Simulation summary

zincblende SeZn, C incorporated on the Se sublattice, charge -2
functional: r²SCAN
distance of the carbon atom from its nominal lattice position: 0.00 angstrom